{"formula": "silicon tetrachloride", "sg": "I4̄2m", "case": "at the lattice parameters of SiBr₄", "xc": "GLLB-SC", "calculated band gap [eV]": 9.79}
{"formula": "Sc₅RuAl₄", "sg": "P4/mmm", "xc": "PBEsol", "calculated band gap [eV]": 0.00}
{"formula": "Ru₂Rh₄In₅Ga", "sg": "I4mm", "case": "uniaxial strain ε = +2% along [110]", "xc": "HSE06", "calculated band gap [eV]": 0.00}
{"formula": "ScAlN₂", "sg": "P4/nmm", "xc": "M08-HX", "calculated band gap [eV]": 3.98}